DFT results

At the r2SCAN molecular dynamics level, the recoil ejection of SiH from the surface of bare buckled-dimer Si(100)-p(2×2) + H (5.1 nm⁻²) (individual trajectory after a 9.696 eV surface-normal kick toward the vacuum on SiH as a whole, linked to the slab by 3 Si–Si bonds, its Si located 1.39 Å below the uppermost atom, 1.18 nm² cell at 0 K) shows a SiH center-of-mass kinetic energy along the surface normal at 75.12 fs of 1.23 eV, a SiH center-of-mass kinetic energy along the surface normal at 93.74 fs of 0.99 eV and a SiH center-of-mass kinetic energy along the surface normal at 115.68 fs of 0.66 eV.